DFT results

Compound	Symmetry	Theory	Transverse speed of sound in a polycrystal [km/s]	Elastic Debye temperature [K]
ordered Hf0.25Zr0.75CoNiIn	P-43m, No. 215	SevenNet-l3i5 (machine-learned potential)	1.921	257.9
In10ReMnLa2	I4/mmm, No. 139	SevenNet-0 (machine-learned potential)	1.568	179.6
Fe4Pt5Ni	P4/mmm	GGA-PBEsol	2.617	367.4
SnSi6Ge5	P1, No. 1	MACE-MPA-0 (machine-learned potential)	2.659	320.6
ordered Cd0.25Hg0.25Zn0.5Te0.25Se0.75	Pm, No. 6	PET-MAD-S 1.6 (machine-learned potential)	1.733	192.1
Ga4Ni4RuFe3Mn4	P-43m, No. 215	GGA-PBEsol	3.191	468.8
ordered CaCu4Sb0.5As1.5	Amm2, No. 38	PET-OMat-S (machine-learned potential)	2.131	279.8
Sn3Bi2LaO6Br3	Cm, No. 8	MACE-MPA-0 (machine-learned potential)	1.790	215.8